| crystal | symmetry | case | method | maximum host-atom displacement Δr_max [Å] |
|---|---|---|---|---|
| cubic tungstic oxide | - | neutral F interstitial (Fᵢ), 32-atom cell | DFT (PBE) | 0.029 |
| 1T-TiS2 | P-3m1 | neutral Ti interstitial, under +3% of biaxial strain in the (0001) plane, 27-atom cell | PBE+D3(BJ) | 0.122 |